DFT results

We ran r²SCAN on the (213) surface of HfGa2Al in I4/mmm and found that its surface energy γ is 1.46 J/m².